Calculated properties

(101) surface of α-cristobalite SiO2 with 4.9 Q³ silanols/nm², band of the rock of CH3 bonded to Si (mixed with the antisymmetric Si-C stretch of CH3 bonded to Si; the 3rd highest in wavenumber of 3 such; 2 modes per cell) at the reacting site before the step O-SiMe3* + SiCl4 → O-SiCl3* + SiMe3Cl (earlier: SiMe3(NMe2) binds at O-H and loses NMe2 as HNMe2), A_cell = 1.6 nm²
functional: r2SCAN+rVV10
remark: not checked against measurements; less sure, as it couples to atoms that were held
IIR per cell (E ⊥ surface): 0.1 km/mol

silicon (100)-(2×1) surface with one OH group and one hydrogen atom per dimer and the groups lined up on one side of the row, band of the bend of OH bonded to Hf and Si (one mode per cell) at the reacting site before the step O-H* + O-HfCl3* → (O)2HfCl2* + HCl (earlier: HfCl4 binds at O-H and loses Cl as HCl), A_cell = 1.2 nm²
functional: rev-vdW-DF2
remark: not checked against measurements
IIR per cell (E ⊥ surface): 100 km/mol